DFT results

At the PET-OMAD-S (machine-learned potential) level, MgHgPb2P4 [I-4, no. 82] shows an elastic constant C44 of 29.22 GPa, a Poisson's ratio (Hill average) of 0.328, a longitudinal speed of sound in a polycrystal of 3.684 km/s, a transverse speed of sound in a polycrystal of 1.863 km/s and an elastic Debye temperature of 209.1 K.